1. self-trapped-hole peroxide state (q = +2) in amorphous InGaZnO<sub>4</sub>, in a few-Å radius around an O site at the VB edge, original nearest neighbors Ga 1.79 Å, Zn 1.90 Å, Zn 2.05 Å: r2SCAN (remark: a learned potential made the glass; not checked against measurements, and a related check on crystals missed; one site in one model; the holes would rather be in the valence band) (0/2+) defect level below the bottom of the conduction band 1.45 eV, (0/2+) defect level above the top of the valence band -0.19 eV